Simulation summary

Calculations on tetragonal TiCo2Si2 (I4/mmm, No. 139) (in the Co2HfSi2 lattice) with r2SCAN+SOC yield an electronic DOS in a window of about ±0.2 eV centered on the Fermi energy of 0.523 states/eV per atom.

Calculations on SrPbSn2O6 (R3) (-1.6% uniaxial strain along [0001]) with SevenNet-0 (machine-learned potential) yield a strain-induced change in total energy of 0.885 meV atom⁻¹ and a uniaxial stress (+ tensile, − compressive) of -1.149 GPa.

With SOGGA11, we obtain for tetragonal Nb2SrSi2C (P4/mmm, No. 123) an elastic stiffness c33 of 167.0 GPa, an elastic stiffness c44 of 69.11 GPa, a νH of 0.237, a longitudinal wave speed cL in a polycrystal of 6.417 km/s, a vt (polycrystal) of 3.766 km/s and a Debye temperature ΘD from the average sound velocity of 470.4 K.

Calculations on orthorhombic AlGa3P4 (Pmm2, No. 25) with PET-MAD-S 1.6 (machine-learned potential) yield a V/N of 20 Å^3/atom.

Calculations on TiIrGe (P63/mmc) with PBEsol yield a direction-averaged Drude plasma frequency of 5.942 eV, a basal-plane Drude plasma energy ħω_p of 4.293 eV, an unscreened plasma frequency along c of 8.311 eV, a bulk resistivity × MFP, directional mean of 8.522 10⁻¹⁶ Ω m², a resistivity–mean free path product in the basal plane of 16.23 10⁻¹⁶ Ω m² and a ρ0 × λ (∥ c) of 4.370 10⁻¹⁶ Ω m².

Calculations on Ti2Rh2BiAs (P-4m2) with PBEsol yield an incompressibility of 154 GPa.

Calculations on TiWC (I41md) with SevenNet-l3i5 (machine-learned potential) (remark: doubtful: it relaxed to a cell whose proportions differ from the given one's by over 8%) yield an elastic stiffness c44 of 91.12 GPa, a νH of 0.351, a longitudinal wave speed cL in a polycrystal of 5.508 km/s, a vt (polycrystal) of 2.642 km/s and a Debye temperature ΘD from the average sound velocity of 379.6 K.

With HSE06, we obtain for monoclinic CuRhTi (C2/c, No. 15) (+1.5% (010) biaxial strain) (remark: without LO-TO splitting) a maximum zone-center phonon frequency (no LO-TO splitting) of 268 cm⁻¹.